CoPt2NiAl4 in Pmmm by PBEsol => net spin moment 0.1 μB/atom
Mn₃Co in P6̄m2 by r²SCAN => calculated bandgap 0.0 eV
NbTaAl in P6₃/mmc by PBEsol => formation enthalpy -0.2 eV per atom
Hf₄ZnSn in P4/mmm, periodic 1/1 multilayer by WC (remark: doubtful: it includes the strain energy of another functional's geometry) => formation enthalpy -0.2 eV per atom
Ca₂Eu₂As₂O in Cmm2, periodic 2/2 multilayer by SevenNet-0 (machine-learned potential) => V/N 25 Å^3/atom
MgZnPd6Cu4 in P-3m1, 1 + 1 superlattice by SevenNet-l3i5 (machine-learned potential) => bulk modulus B 137 GPa
bismuth niobate in P2/c by r²SCAN => theoretical density 7.653 g/cm3, mean nearest-neighbour distance 1.996 Å, unit cell dimension a 5.261 Å, lattice constant b 5.637 Å, cell length c 5.384 Å, β (conventional cell) 96.08 degrees; vs experimental value: BiNbO4 (phase not stated): density = 7.297 g/cm³ (from XRD lattice parameters)
ZrWSe₄ in R3m, periodic 2/2 multilayer by r2SCAN+rVV10 => bulk modulus B 44 GPa
ordered Ba₃Sn₀.₅Ge₀.₅O in Pmma, periodic 2/2 multilayer by r²SCAN => average distance from Ge to its 12 nearest neighbors 3.807 Å
TaCo₄Cu in F4̄3m by r²SCAN => V/N 12 Å^3/atom
ordered CaRhSi₀.₅Ge₀.₅N in P4mm, periodic 1/1 multilayer by r²SCAN => theoretical density 5.359 g/cm3, mean nearest-neighbour distance 2.030 Å, unit cell dimension a 3.891 Å, cell length c 8.487 Å, average nearest-neighbor distance for silicon atoms 1.679 Å, average nearest-neighbor distance for germanium atoms 1.796 Å
TaNbGa in I4mm by OFR2 => calculated bandgap 0.0 eV
PdPtSi in P4/mmm, periodic 2/2 multilayer by WC => formation enthalpy -0.6 eV per atom
LaScPd₂In₂ in P3̄m1 by PBEsol => formation enthalpy -0.7 eV per atom
Ag₂SiSSe₂ in Cmc2₁ by LAK => median of the optical transition energies 5.619 eV
In₂Ga₂PN₂Sb in P4̄, periodic 2/2 multilayer by HSE06 => calculated bandgap 0.4 eV
LiAuSe in Cmcm by r²SCAN => orientationally averaged effective hole mass (harmonic average) 0.426 m₀
Ba₂ZrNbO₆ in P4/mmm, periodic 1/1 multilayer by MACE-MPA-0 (machine-learned potential) => modulus of rigidity (Hill average) 75.23 GPa, Hill-averaged Young's modulus 193.2 GPa, Poisson's ratio (Voigt–Reuss–Hill average) 0.284, longitudinal wave velocity of the polycrystalline aggregate 6.346 km s⁻¹, v_t (polycrystal) 3.485 km s⁻¹, Debye temperature from elastic wave velocities 470.3 K
Hf₂Zr₂CN₂ in I4̄m2, periodic 1/1 multilayer by PBEsol => V/N 14 Å^3/atom
MnCu2Ag2ZnAl2 in P4mm, 1 + 1 superlattice by PET-OMat-S (machine-learned potential) => modulus of rigidity (Hill average) 34.14 GPa, Hill-averaged Young's modulus 92.45 GPa, maximum phonon frequency at Γ (simulation cell) 259.5 cm^-1, Poisson's ratio (Voigt–Reuss–Hill average) 0.354, longitudinal wave velocity of the polycrystalline aggregate 4.542 km s⁻¹, v_t (polycrystal) 2.159 km s⁻¹
CdInBiSe in R3m by HSE06 => calculated bandgap 0.0 eV
Ti₆WIr₅ in Cmmm by r²SCAN => V/N 15 Å^3/atom
Hg₄SrBiAs in R3m, periodic 1/1 multilayer by r²SCAN => theoretical density 9.952 g/cm3, mean nearest-neighbour distance 3.020 Å, unit cell dimension a 5.160 Å, cell length c 25.48 Å, average distance from As to its 11 nearest neighbors 3.240 Å, average distance from Bi to its 11 nearest neighbors 3.380 Å
LiScS2 in P3m1 by AM05 => orientationally averaged effective hole mass (harmonic average) 0.498 m₀
Cd₂TaN₃ in Cmc2₁ by PBEsol => V/N 15 Å^3/atom
SrYLuH₈ in Pmm2, periodic 2/2 multilayer by PBEsol => V/N 14 Å^3/atom
Si₂Ge₂N₄SO in Cm, periodic 2/2 multilayer by SevenNet-l3i5 (machine-learned potential) => V/N 14 Å^3/atom
La2Ni2SnSiN2 in P4mm, 1 + 1 superlattice by SevenNet-0 (machine-learned potential) => formation enthalpy -0.8 eV per atom
MoWBC₂ in Pmm2, periodic 2/2 multilayer by PET-MAD-S 1.6 (machine-learned potential) => V/N 9 Å^3/atom
YLuTa₂S₈ in P2/m, periodic 1/1 multilayer by HSE06+D3 => V/N 23 Å^3/atom
LiCoIrSi in F4̄3m, periodic 1/1 multilayer by r²SCAN => bulk modulus B 219 GPa
Nb₂Pd₃Pt₃ in Pmmm, periodic 1/1 multilayer by HSE06 => V/N 15 Å^3/atom